Calculated properties

Compound & Symmetry & Theory & Compression modulus [GPa] \\
\hline
B$_4$Ca$_3$H$_{12}$O$_3$ & Cmc2$_1$ & r2SCAN meta-GGA & 50 \\
V$_2$Zn & Fmmm & r2SCAN meta-GGA & 164 \\